Calculated properties

At the PBE+D3(BJ) level, TaReS3Se [P3m1] shows a density of states within about 0.2 eV of the Fermi level of 0.734 states/eV per atom.